Simulation summary

Within r2SCAN+rVV10, a surface N atom (bonded to 3 H and Al; donating 2 H bonds to N, donating an H bond to O; 0.1 Å below the adsorbate-free surface's top heavy atom) beside reacted acetic acid (split into C2H3O2 (with no bond to the surface) and H (on N)) on AlN(0001), with NH2 on three in four of the top Al atoms and NH3 on the rest (coverage 1.00 per nm²) (remark: the slab has an unscreened polarization field; other products may be lower) is found to have a shortest N-H bond distance of 1.02 Å, a maximum bond distance r_max(N–H) of 1.05 Å, a N–Al bond length of 1.91 Å, a minimum d(H···A) for hydrogen bonds donated to N of 1.79 Å and a donated H-bond length (H···O) of 1.69 Å. A surface O atom (bonded to Si, and to Hf of the adsorbate; 0.3 Å below the adsorbate-free surface's top heavy atom) beside the adsorbed product of the step O-HfCl2(OH)* + H2O → O-HfCl(OH)2* + HCl (earlier: HfCl4 binds at O-H and loses Cl as HCl, then H2O replaces the grafted group's Cl with OH, releasing HCl) on α-cristobalite SiO2(101) with 4.9 single silanols per nm² (coverage 0.61 per nm²) was studied in r2SCAN+rVV10 (remark: the product may have lower forms), where its O–Si bond length equals 1.61 Å and its substrate–adsorbate bond distance d(O–Hf) equals 1.93 Å. a free-standing (101) film of 8 cation layers cut from tetragonal (P42/nmc) HfO2 (indexed on a 3.6 × 3.6 × 5.2 Å cell, in-plane lattice relaxed, with areas as cut, bare) was studied in r2SCAN on r2SCAN+rVV10 geometries (remark: not checked against measurements; the film left that phase as it relaxed, and what it became depends on the search), where its surface excess energy per unit area relative to the parent crystal, averaged over both sides equals 0.745 J/m², its energy with respect to the bulk monoclinic (P21/c) phase equals 277.5 meV per cation and its magnitude of the vacuum-level offset between the two faces equals 0.00 eV. Within HSE06, Fe on Si's site in β-Si3N4 (space group P63/m) (charge -2, spin 2, about Cs symmetry, nucleus: N with 2 Si at 1.65 Å and 1 Fe at 1.95 Å, 1.95 Å from the atom with the most spin) is found to have a spin-up minus spin-down p occupation in the atom's PAW sphere of 0.028 electrons. The reaction CH3* + H* → CH4(g) (recombinative desorption) at neighbouring atoms of two dimers in one row (Si-CH3 and Si-H) on otherwise bare Si(001)-(2×1) (periodic surface cell, 2.36 nm²) was studied in HSE06-D3(BJ)//r2SCAN+rVV10 (remark: not checked against measurements), where its E_rxn to fully separated products equals 1.67 eV, its reaction energy ΔE before by-product desorption, products adsorbed equals 1.44 eV and its desorption energy E_des (gaseous product) equals 0.23 eV. Within CCSD(T)//ωB97X-D3(BJ), the gas-phase conversion of SnCl₂ to Sn(HCOO)Cl via protonolysis by HCOOH with release of HCl is found to have a reaction enthalpy ΔH_r (298 K) of -6.6 kJ/mol. Ti₂PbC MAX phase was studied in RPBE + Boltzmann transport (remark: the same calculation in r2SCAN missed its lab check), where its phonon-limited electrical resistivity along a at 673 K equals 38.9 micro-ohm cm, its ρ_ph along the c axis at 673 K equals 158 micro-ohm cm and its direction-averaged phonon-limited resistivity at 673 K equals 52.0 micro-ohm cm. The reaction AlMe3 → AlMe2* + Me* (AlMe3 = trimethylaluminium) on bare Mo(110) slab (simulation cell cross-section 1.12 nm²) was studied in optB88-vdW//r2SCAN+rVV10 (remark: not checked against measurements), where its E(adsorbed products) − E(separated reactants) equals -2.25 eV. The reaction PH3(g) → PH2* + H* (dissociative adsorption) at the two atoms of one dimer (bare Si and bare Si) on clean Si(001)-(2×1) surface with a nearby P atom in the nearest equivalent top site without a bond to the reaction site (periodic surface cell, 2.36 nm²) was studied in RPBE//r2SCAN+rVV10 (remark: r2SCAN+rVV10 missed its lab check on barriers; the adsorbed state is at another site), where its activation barrier relative to the adsorbed state equals 0.69 eV. Oᵢ in pentatitanium trisilicide (Ti₅Si₃) (space group P6₃/mcm, No. 193) (most stable position, O coordination: 6 Ti) was studied in r²SCAN, where its nearest O–Ti separation equals 2.19 Å and its distance between the O atom and the closest Ti site of the perfect lattice equals 2.26 Å. N_Ge in zincblende Ge₀.₅Si₀.₅ (space group F4̄3m, No. 216) (host modeled as ordered, neutral charge state, 2S = 1, N in a relaxed off-center position, 1E20 defects/cc) was studied in PBEsol (partly with r2SCAN force constants) + T-matrix and Boltzmann transport (remark: the same calculation in r2SCAN missed its lab check; leaves out scattering by the defect's spin or reorientation; from a small supercell, whose images affect the defect strongly; the real, disordered material conducts heat much less well), where its lattice thermal conductivity at 300 K with a boundary scattering length of 20 nm equals 6.44 W m-1 K-1, its lattice thermal conductivity at 300 K with a boundary scattering length of 100 nm equals 11.8 W m-1 K-1 and its lattice thermal conductivity at 300 K with a boundary scattering length of 1000 nm equals 20.4 W m-1 K-1. Within r2SCAN+rVV10, the etch step *NbF + *F → NbF2(g) (the Nb is an adatom, and takes F from the terrace) on Nb(110) with a terrace F density of 3.3 per nm² (1.23 nm^2 surface supercell) (remark: not checked against measurements) is found to have an E_rxn to the adsorbed product state of 0.65 eV and an E(adsorbed product, lowest form found) − E(reactant state) of -0.28 eV. Within B3LYP-D4/C-PCM, the attack of OH⁻ in water that cleaves the Al–N bond of [Al(OH)₃–NH₂]⁻ (an anionic cluster modeling AlN in an alkaline environment) (hydrolytic pathway, 1 M etchant, 3 added explicit waters) (remark: this method missed its lab check; continuum solvation is poor at so high a charge; the metal has fewer neighbors than in many solids, so may react far more easily than its film; the metal may hold too few waters; ωB97M-V's barriers on metals are below measured ones) is found to have a rise in G at 25 °C evaluated between the same two points as the ωB97M-V barrier of 6.7 kJ/mol. interstitial H in amorphous In-Ga-Zn oxide (In:Ga:Zn = 4:2:3) (mean over sites) was studied in DD-PBE0 (remark: a learned potential made the glass; not checked against measurements; only 10 of 24 sites gave a value; a larger cell would probably lower r2SCAN's barrier at most sites), where its minimum barrier for a single hop converting M–H to hydroxyl, q = -1 equals 1.20 eV. Ge on C's site at the single Shockley stacking fault (3,1) on (0001) in SiC (space group P63mc) (4H polytype, Zhdanov numbers counted towards the Si face, charge 0) was studied in PBEsol on rescaled r2SCAN geometries (VASP) (remark: not checked against measurements), where its segregation energy E_seg from a cubic site in the bulk to the site nearest the stacking-fault plane (negative values indicate attraction) equals 0.011 eV and its E_seg at the lowest-energy site near the fault (referenced to the cubic site in the bulk, negative means bound) equals -0.008 eV. the reaction TiCpCl3* + SiCl3* → TiCpCl2* + SiCl4* on Si-terminated C54-TiSi2(111) was studied in r2SCAN+rVV10//rev-vdW-DF2 (remark: the same calculation in rev-vdW-DF2 missed its lab check; DFT didn't follow the whole path; further bonds break past the saddle), where its transition-state energy relative to the separately adsorbed reactants equals 0.71 eV. Within LAK on r2SCAN geometries, an O atom (bonded to 1 Ga and 3 Zn; 3.37 Å from the defect) at interstitial H (charge -1; as a hydroxyl; nearest metals Zn at 2.7 Å, In at 2.8 Å, Ga at 2.8 Å, In at 3.0 Å and Zn at 3.1 Å) in a-InGaZnO₄ at a low density of 5.24 g/cm³ (remark: such values missed their lab check; a learned potential made the glass; metals trap two of the electrons, and in HSE06 such forms are almost never as stable as charge +1; includes a lasting rearrangement of the glass) is found to have a ¹⁷O NMR quadrupolar coupling parameter C_Q of -2.43 MHz. Ag_Ga in β-gallium oxide (space group C2/m, No. 12) (Ga site in a shell of 6 O, mean radius 2.00 Å, charge states -1 and -2 with net moments of 1 μB and 0 μB respectively) was studied in r²SCAN (remark: such barriers missed their lab check, and real ones can be far lower), where its classical electron capture barrier at charge -1 from the configuration coordinate diagram equals 0.15 eV and its Marcus-theory energy barrier to electron capture, initial charge -1 equals 0.14 eV. Within harmonic transition-state theory on rev-vdW-DF2, the step SiCH₃* + H* → CH₄* + Si* on the (111) facet of Ir (remark: this method missed its lab check on barriers) is found to have a base-10 logarithm of the per-site forward rate constant in s⁻¹ at 200 °C and unit coverages of -9.6, a base-10 logarithm of the per-site forward rate constant in s⁻¹ at 300 °C and unit coverages of -5.7, a base-10 logarithm of the per-site forward rate constant in s⁻¹ at 400 °C and unit coverages of -2.9 and a log₁₀(k_−1/s⁻¹), reverse step, per site with θ = 1 for each reacting adsorbate, T = 300 °C of 0.3. the •C≡Si3 defect near the SiO₂/4H-SiC(112̄0) interface (0.9 Å from interface 2, 4H-SiC side) was studied in HSE06 (remark: one site in one model), where its total spin moment in charge state +1 equals 0.00 μB, its minimum bond length at the C atom (C–Si bond), charge state +1 equals 1.881 Å and its atomic charge of C in the intrinsic atomic orbital basis, charge state +1 equals -0.58 e. Within transition-state theory on r2SCAN+rVV10, (cyclopentadienyl)tris(dimethylamido)hafnium adsorbed on a full inhibitor layer of N,N-dimethylaniline (bound by PhNMe2 → C8H10N* + ½ H2; 2.0 per nm²) on bare W(110) (1.48 nm² cell, gas at 10 Pa) (remark: not checked against measurements; with estimated vibrations) is found to have a log10 of the equilibrium fractional coverage of the molecular (non-dissociated) precursor state at 250 °C, ignoring its reactions of -7.1. MoCl5 adsorbed on a full inhibitor layer of dichlorodimethylsilane (bound by SiMe2Cl2 + H* → SiC2H6Cl* + HCl; 3.6 per nm²) on a-Al₂O₃ with an OH site density of 7.2 sites/nm² (10 Pa gas pressure, 1.11 nm² cell) was studied in transition-state theory on HSE06-D3(BJ)//r2SCAN+rVV10 (remark: not checked against measurements; one patch of a glass that a learned potential made; the slab has a lower form; with estimated vibrations), where its log10 of the equilibrium fractional coverage of the molecular (non-dissociated) precursor state at 400 °C, ignoring its reactions equals -8.8. Within r2SCAN+rVV10, Y-substituted wurtzite Al₀.₆₇Sc₀.₃₃N (8.33% cation-site substitution) ((0001) film, -3% biaxial strain, Al₂₈Sc₁₆Y₄N₄₈ SQS cell, homogeneous polarization switching via the h-BN-like structure) is found to have a spontaneous polarization P_s (half the switched charge along c) of 120.8 μC/cm², a mean anion displacement between the two polarization states, relative to the cations of 1.214 Å and a path-averaged effective charge of an anion of -2.92 e. Within a collision-limit estimate on r2SCAN-D4//PBE0-D3(BJ), the gas-phase reaction P(CF3)3 → P(CF3)2 + CF3 (remark: not checked against measurements) is found to have an upper-bound log10 k(p→∞) at 200 °C, with k in s⁻¹ of -9.0, an upper-bound log10 k(p→∞) at 300 °C, with k in s⁻¹ of -3.9 and an upper-bound log10 k(p→∞) at 400 °C, with k in s⁻¹ of -0.3.